Within optB88-vdW//rev-vdW-DF2, the reaction CH2CO* → CH2* + CO* on Ru(10-11) (remark: not checked against measurements) is found to have a reaction energy at infinite separation of the adsorbed species of -0.41 eV. Within r²SCAN+rVV10, the reaction MoO2Cl2 → MoO2Cl* + Cl* at a full inhibitor layer of butylphosphonic acid (bound by BuPO3H2 → PC4H10O3* + ½ H2; 5.9 per nm²), less one molecule per cell, on bare (110) face of molybdenum (slab cell with a surface area of 1.54 nm²) (remark: not checked against measurements; other bonds change too; the reference layer relaxed to a lower form) is found to have a ΔEr for forming the adsorbed products from the non-interacting reactants of -1.74 eV.